Calculated properties

crystal	space group	system	method	result
tetragonal MnFe2Pd4Ni5	P4mm, tetragonal	-3.6% (110) biaxial strain	PET-OMat-S (machine-learned potential)	mean atomic volume 12.2 Å³/atom
monoclinic Zn4SSeTe2	Cm, monoclinic	-	PET-OMat-S (machine-learned potential)	formation enthalpy -0.57 eV per atom